Calculated properties

Crystal, Symmetry, Case, Functional, Remark, Result
NbSSe, "P-6m2, no. 187", "Mo_Nb (next to 6 S), 1 out of 8", PBE+D3(BJ), -, density of states within about 0.4 eV of the Fermi level 0.645 states/eV per atom
ordered Ta0.5Nb0.5P, "Cm, no. 8", "W_Nb (site 1 of 3), 1 out of 9", r2SCAN+SOC, -, density of states within about 0.4 eV of the Fermi level 0.204 states/eV per atom
PdAu, R-3m, "Pt substituting for Au, 1 in 16", DFT-PBE, doubtful, density of states within about 0.4 eV of the Fermi level 0.682 states/eV per atom
D022 NbAl3, I4/mmm, "Ga substituting for Al (site 2 of 2), 1 in 27", DFT (r2SCAN), -, density of states within about 0.4 eV of the Fermi level 0.130 states/eV per atom
Au3Cu, P4/mmm, -, DFT (LDA), -, density of states within about 0.4 eV of the Fermi level 0.276 states/eV per atom
Ta2W2Mo, I4mm, "Nb substituting for Ta (next to 4 Mo, 5 Ta and 5 W), under +3% of biaxial strain in the (001) plane, 10% Nb", PW91, -, density of states within about 0.4 eV of the Fermi level 0.585 states/eV per atom
TiTaNbC3, "I4mm, no. 107", "V_Ti (q = 0), supercell size: 30 atoms", revTPSS, -, density of states within about 0.4 eV of the Fermi level 0.278 states/eV per atom
NiCuAl, "P3m1, no. 156", -, LDA (VWN), -, density of states within about 0.4 eV of the Fermi level 0.590 states/eV per atom
Mn2AlB2 MAB phase, -, "Mo_Mn, 1 out of 10", DFT-PBEsol, -, density of states within about 0.4 eV of the Fermi level 0.578 states/eV per atom; spin polarisation near the Fermi level 18.67 %; net spin moment of the cell 3.162 μB; largest spin moment on one atom 0.475 μB
Si3CGe2, "Imm2, no. 44", with +1.6% equibiaxial strain parallel to (001) in the ordered crystal's frame, GFN1-xTB (tight binding), -, density of states within about 0.4 eV of the Fermi level 0.088 states/eV per atom
HfNbCN, "P3m1, no. 156", "S_N, 1 out of 9", revTPSS, -, density of states within about 0.4 eV of the Fermi level 0.233 states/eV per atom
Li2VMoO4, "P-1, no. 2", -, LDA+U, -, density of states within about 0.4 eV of the Fermi level 0.397 states/eV per atom
ordered Al0.75In0.25, "I4/mmm, no. 139", "V_In (q = 0), supercell size: 36 atoms", DFT-PBE, -, density of states within about 0.4 eV of the Fermi level 0.461 states/eV per atom
Ta3Br4Cl4, -, sheet, DFT-PBEsol, "doubtful: the average over energy may be far from the value at the Fermi level itself, and can even change the other way", density of states within about 0.4 eV of the Fermi level 0.252 states/eV per atom
TiNbCN, "P4/mmm, no. 123", "V_C (q = 0), supercell size: 32 atoms", DFT-PBE, -, density of states within about 0.4 eV of the Fermi level 0.419 states/eV per atom
CaN2, "I4/mmm, no. 139", "C_N, 1 out of 16", DFT (LDA), -, density of states within about 0.4 eV of the Fermi level 0.446 states/eV per atom